Calculated properties

* wurtzite ZnO with S on 8.33% of the anion sites, stress-free, Zn48O44S4 cell: hybrid DFT (HSE06) (remark: not checked against measurements) electromechanical coupling coefficient k_t² 6.4 %
* (0001) surface of β-Si3N4 with NH2 and NH coverages of 6.0 and 6.0 nm⁻², Hf atom (in Cl3H5HfN3Ti; bonded to 3 N, and to 3 N of the surface) of the adsorbed product of the step Hf-N-H* + TiCl4 → Hf-N-TiCl3* + HCl (earlier: HfCl4 binds at N-H and loses Cl as HCl, then NH3 replaces the grafted group's Cl with NH2, releasing HCl (three times)), adsorption density 0.67 nm⁻²: r2SCAN+rVV10 (remark: the product may have lower forms) d_min(Hf–N) 2.02 Å, longest Hf–N bond length 2.23 Å, shortest Hf–N bond length to the surface 2.14 Å, maximum Hf–N bond distance to the substrate 2.45 Å, z coordinate relative to the highest non-hydrogen atom of the slab without adsorbate 0.6 Å
* H-modified Mo(110) (7.2 H nm⁻² added to the bare surface), recoil ejection of H from the surface, outward normal impulse on an outermost hydrogen atom bound to the surface via 3 molybdenum neighbors, 0.84 nm² simulation cell at 0 K: r2SCAN molecular dynamics (remark: this method missed its lab check on differences between elements' cohesive energies) minimum recoil energy for ejection 3.23 eV, recoil-threshold to frozen-atom-removal energy ratio 1.01
* OH-covered SiO2 (0001) surface (α-quartz model) with 9.7 silanediol-type hydroxyls per nm², counted as OH, etch step (*O)2SiF2 + HF(g) + NH3(g) → (*O)SiF3 + *OH + NH3(g) (HF breaking the Si-O back bond, with NH3 as the proton's relay), periodic surface cell, 1.44 nm² in area: RPBE//r2SCAN+rVV10 (remark: not checked against measurements) E_ads of both molecules together before reaction (negative if bound) -1.03 eV, reaction energy at infinite separation of both reactants and products 0.39 eV, energy of reaction at the most favorable site found, from isolated reactants to desorbed products 0.11 eV, reaction energy before product desorption, relative to the separated reactants 0.32 eV
* Si3N4 on polar GaN surfaces, Ga atom (bonded to 3 N at 1.87 to 1.89 Å and 1 H at 1.95 Å; bonded to the added H; 3.3 Å into the GaN from the interface at the N face (000-1) of GaN) at interstitial H (charge +1; 5.2 Å into the GaN from the interface at the N face (000-1) of GaN) in a stack: hybrid DFT (HSE06) (remark: one small model of the interface) IAO atomic charge of gallium in the electronic ground state 0.87 e
* amorphous oxide of In and Zn in the atomic ratio 1:1, Zn atom (neighbours O at 1.98, 1.99 and 2.08 Å; H at 1.62 Å; nearest metal Zn at 2.73 Å; 1.62 Å from the defect) at an O vacancy holding two H (charge 0; as two H on metals; the missing O was bonded to 2 In and 2 Zn; nearest metals Zn at 2.0 Å, In at 2.1 Å, Zn at 2.5 Å, In at 2.7 Å and In at 3.4 Å): LAK ΔSCF on r2SCAN geometries (remark: not checked against measurements; a learned potential made the glass; the structure isn't a minimum in HSE06) E_B(Zn 2p) − ⟨E_B(Zn 2p, defect-free film)⟩ 0.16 eV
* amorphous HfO2 with 6.7 OH groups/nm², Cl atom (bonded to W; accepting an H bond from O; one of 5 alike) of intact adsorbed WCl6, adsorption density 0.84 nm⁻²: r2SCAN ΔSCF on r2SCAN+rVV10 geometries (remark: not checked against measurements; one small patch, and a learned potential made the glass; at best metastable, as a reacted form is lower; a bond of the surface opens) Cl 2p3/2 XPS chemical shift referenced to the Cl atom bonded to W in the free WCl6 molecule -3.04 eV, initial-state term of ΔE_B(Cl 2p3/2) relative to Cl attached to W in WCl6 gas -2.32 eV, screening contribution to the Cl 2p3/2 binding energy shift with respect to Cl bound to W in gaseous WCl6 -0.72 eV
* WOF3 on Si-terminated tetragonal WSi2(112) with 12.1 preadsorbed O atoms per nm², slab area 1.24 × 10⁻¹⁴ cm² per cell: rev-vdW-DF2 (remark: the surface itself rearranges; the layer rearranges into a higher form than its reference, and a lower one may exist; may include a further rebuilding of the surface) d_min(W–Si), adsorbate W to surface Si 2.39 Å, shortest W(adsorbate)–W(surface) bond length 3.39 Å, d_min(F–Si), adsorbate F to surface Si 1.73 Å, d_min(O–Si), adsorbate O to surface Si 1.73 Å, max. W-F bond length (adsorbate) 2.30 Å, W–O bond length in the adsorbate 1.84 Å
* gaseous Te(iPr)2, name: diisopropyltellurium: binary-encounter-Bethe (BEB) theory on G0W0 levels//ωB97X-D3(BJ) (remark: not checked against measurements) electron energy E_max at peak ionization cross section 65 eV
* CH3CH2O(ads) → CH3CHO(ads) + H(ads) on the Ni(111) surface: harmonic transition-state theory on optB88-vdW//rev-vdW-DF2 (remark: the same calculation in rev-vdW-DF2 missed its lab check on barriers) log10 of the forward rate constant in s⁻¹ at 200 °C 4.7, log10 of the forward rate constant in s⁻¹ at 300 °C 6.2, log10 of the forward rate constant in s⁻¹ at 400 °C 7.2, log10 of the reverse rate coefficient in s⁻¹ per surface site at 300 °C, for unit coverages of the reacting species 7.7
* otherwise unpassivated InN(10-10) surface, reaction SiH3* → SiH2* + H* (decomposition of an adsorbed fragment; the group's H moves to a surface N atom that is two bonds from its site, and its Si atom bonds to a surface In atom that is three or more bonds from its site) at two bonded surface atoms (In-H and N-SiH3), slab model with a 1.61 nm² lateral cell: RPBE//r2SCAN+rVV10 (remark: not checked against measurements) reaction energy to the product, at the best site found -1.02 eV
* reaction SiH3Cl* → SiH2Cl* + H* on Si-terminated tetragonal MoSi2(112) precovered with 4.0 N(CH3)2 per nm², slab area 1.24 × 10⁻¹⁴ cm² per cell: optB88-vdW//rev-vdW-DF2 (remark: not checked against measurements) energy of reaction with all species adsorbed separately -0.49 eV